Simulation summary

At the DFT-r2SCAN level, titanium replacing zirconium in tetragonal AuZr4As in No. 124 (1/16 substitution) shows a density of states N(E) averaged over approximately EF ± 0.4 eV of 0.753 states/eV per atom.

At the DFT-PBEsol level, tetragonal TaMgGe in No. 129 shows a B0 of 105 GPa.

According to DFT-PBEsol, a (100) slab of tetragonal HfGeO4 in No. 113 (4.6 Å slab) has a computed Eg of 2.79 eV.

According to DFT (LDA), the (010) surface of Y2NiGe6 in Amm2 (4.0 Å film) has a work function Φ of 4.50 eV.